First-principles data

first transition state in the aqueous oxidation of the Ge-Si bond of Ge(SiH3)(OH)2-SiH3 (a cluster model of SiGe) by peracetic acid with HF, 3 further explicit waters, etchant at 1 mol/L, its parts already together, multistep oxidation; at this point: Si-O forms; B3LYP-D4/C-PCM; germanium–silicon separation along the bond to the leaving group 2.395 Å; imaginary frequency magnitude 41 cm^-1
the reaction Ni(dmap)* → Ni* + dmap* on Ni-terminated δ-Ni2Si(100) (axes b < a < c), dmap: 1-dimethylamino-2-propoxide; optB88-vdW//rev-vdW-DF2 (remark: this method puts whole depositions too far uphill); ΔE of reaction with adsorbates at infinite separation -0.06 eV